Computed values

c-In₂O₃, W substituting for In (W_In) (site 1 of 2), substitution level 1/16 / DFT-r2SCAN (remark: doubtful: the moment doesn't fit the electron count, so bands are partly filled on this k-mesh) / total magnetic moment per cell 2.037 Bohr magnetons / maximum spin magnetic moment on a single atom 1.091 Bohr magnetons
hexagonal CsMgBr₃ [P6₃/mmc], neutral Mg monovacancy (V_Mg), 30-atom host supercell / PBEsol+SOC (remark: doubtful: the moment doesn't fit the electron count, so bands are partly filled on this k-mesh) / total magnetic moment per cell 1.591 Bohr magnetons / maximum spin magnetic moment on a single atom 0.141 Bohr magnetons / largest magnitude of the atomic orbital moment μ_L 0.073 Bohr magnetons